Calculated properties

## Mg2VAlO5 (space group Cc)
r²SCAN results
highest spin magnetic moment among all atomic sites: 1.850 μB